At the HSE06 level, a neutral Ir vacancy (next to 8 Hf, 4 Ir and 2 Rh) in Hf6Ir5Rh (P-1) (24-atom cell) shows a density of states within about 0.4 eV of the Fermi level of 0.393 states/eV per atom.

At the BEEF-vdW level, a neutral Br vacancy (site 1 of 3) in CsGaBr4 (Pnma) (24-atom cell) shows a net spin moment of the cell of 1.001 μB and a largest spin moment on one atom of 0.309 μB.

According to r2SCAN+D3(BJ)-ATM, a rhodium-for-copper substitution in delafossite YCuO2 (R-3m) (Rh doping level: 25%) has a net spin moment of the cell of 2 μB.

According to LDA, CaBiO2I (Cmcm) has a hole mass (harmonic mean over directions) of 0.775 m_e.

At the PBEsol level, PtPd8Zn2(100) (C2/m) (13.4 Å thick) shows a work function of 4.76 eV.

At the HISS level, a neutral Ga vacancy in Ba4SrGaAl5 (P-6m2) (44-atom cell) shows a density of states within about 0.4 eV of the Fermi level of 0.466 states/eV per atom.

According to HSE06, the neutral gallium vacancy in GaAl3AsSb3 (Amm2) (32-site supercell) has a calculated widest gap near the Fermi level of 0.774 eV and a calculated gap between filled and empty levels of 0.000 eV.

According to r2SCAN+rVV10, In substituting for Ni in L10 NiFe (P4/mmm) (1 in 16) has a density of states within about 0.4 eV of the Fermi level of 0.605 states/eV per atom, a spin polarisation near the Fermi level of -52.41 % and a largest spin moment on one atom of 2.943 μB.

According to PBEsol, a (100) film of V3C (about 8 Å thick) has a work function of 4.53 eV.

According to HISS, the (101) surface of MoCuAl4 (P4/mmm) (13.5 Å film) has a calculated band gap of 0.00 eV.

At the MACE-MPA-0 (machine-learned potential) level, a lead-for-tin substitution in TaNbSn4 (I4/mcm) (1 out of 16) shows a substitution energy of 0.56 eV.

According to r2SCAN+rVV10, the (10-10) surface of Sc4PdNi3 (R-3m) (5.2 Å film) (remark: doubtful: it includes the strain energy of another functional's geometry) has a surface energy of 1.73 J/m2.

At the r²SCAN level, Ag3CuIn (Pnma) shows a calculated band gap of 0.00 eV.

According to HSE06, the (11-20) surface plane of Cr2C (dichromium carbide) (R-3m) (5.5 Å thick) has a calculated band gap of 0.00 eV.

According to PBEsol, a (010)-oriented film of FeCo2B (around 10 angstroms thick, outermost cobalt swapped out for manganese) has a magnetic moment of 1.49 μB/atom.

At the HSE06 level, Cs2PbCl2At2(100) (I4/mmm) (5.7 Å thick) shows an electron affinity of 2.14 eV.

At the HSE06 level, a cadmium-for-scandium substitution in BaSc2Te4 (Cmcm) (1 out of 8) shows a calculated widest gap near the Fermi level of 0.908 eV and a calculated gap between filled and empty levels of 0.000 eV.

According to r2SCAN+D3(BJ)-ATM+SOC, BaAu2InBi(100) (I-4m2) (7.0 Å thick) (remark: doubtful: it includes the strain energy of another functional's geometry) has a surface energy of 0.71 J/m2.

According to r2SCAN+rVV10, a neutral O vacancy (site 2 of 2) in Mn3WO6 (R3) (40-atom cell, from the pure elements) (remark: doubtful: it includes the strain energy of another functional's geometry) has a formation energy of 5.41 eV.

According to PBEsol, MgCdZn3Te5(11-20) (R3m) (6.6 Å thick) has a surface energy of 0.32 J/m2.

At the PBEsol level, BaSn2F5I (Pmma) shows a calculated widest gap near the Fermi level of 2.263 eV and a calculated gap between filled and empty levels of 2.263 eV.

At the SevenNet-l3i5 (machine-learned potential) level, Y4Mn3Re3Ni2Si8 (I-42m) shows a transverse speed of sound in a polycrystal of 2.696 km/s and an elastic Debye temperature of 355.1 K.

According to r²SCAN, a carbon-for-oxygen substitution (6-fold site) in SrCu2O3 (Cmmm) (C doping level: 8.33%) has a density of states within about 0.4 eV of the Fermi level of 0.415 states/eV per atom.

According to HISS, a gallium-for-gold substitution in TiRhPtAu (I-4m2) (1 out of 8) has a density of states within about 0.4 eV of the Fermi level of 0.323 states/eV per atom.

At the HSE06 level, Pb substituting for Pt in fluorite-type PtSn2 (Fm-3m) (1 in 8) (remark: doubtful) shows a density of states within about 0.4 eV of the Fermi level of 0.435 states/eV per atom.

According to r2SCAN+SOC, Sc5ZrRh4 (P4/mmm) has a density of states within about 0.2 eV of the Fermi level of 0.623 states/eV per atom.

According to PBEsol, a (100)-oriented film of SrCuO2 (around 9 angstroms thick, outermost copper swapped out for cobalt) has a density of states within about 0.2 eV of the Fermi level of 0.549 states/eV per atom and a largest spin moment on one atom of 1.516 μB.

At the HSE06 level, a zirconium-for-tantalum substitution in Ta2AlC MAX phase (P63/mmc) (Zr doping level: 2.78%) shows a density of states within about 0.4 eV of the Fermi level of 0.249 states/eV per atom.

According to PBEsol, FePt5(10-10) (P-62m) (4.1 Å thick) has a calculated band gap of 0.00 eV.

According to AM05, Ta substituting for Hf in HfFeZn4 (F-43m) (1 in 4) (remark: doubtful: the moment doesn't fit the electron count, so bands are partly filled on this k-mesh) has a net spin moment of the cell of 1.836 μB and a largest spin moment on one atom of 1.269 μB.

At the TASK level, BaAg2HfSe4 (I222) shows a hole mass (harmonic mean over directions) of 0.402 m_e.

According to HSE06, FeCoNi3(110) (I4mm) (5.2 Å thick) (remark: doubtful: the cells may be in different spin or electronic states, so their differences needn't come from the stated change) has a work function of 4.18 eV.